{"compound": "intermetallic Fe2CoNi", "space_group": "Pmmm, orthorhombic", "method": "SevenNet-0 (machine-learned potential)", "energy of formation [eV/atom]": -0.05}
{"compound": "Ga5AlAs6 (gallium aluminum arsenide)", "space_group": "Cm, monoclinic", "method": "PBE0@PBE", "calculated smallest direct gap [eV]": 1.877}
{"compound": "Gd2SiMoO8", "space_group": "I-4, tetragonal", "method": "CHGNet 0.3.0 (machine-learned potential)", "remark": "without LO-TO splitting", "top optical phonon [cm-1]": 843}
{"compound": "MgZn3O4 (magnesium zinc oxide)", "space_group": "Cc, monoclinic", "system": "(001)-plane biaxial strain: -1%", "method": "r2SCAN meta-GGA", "mean electron mass [m_e]": 0.25}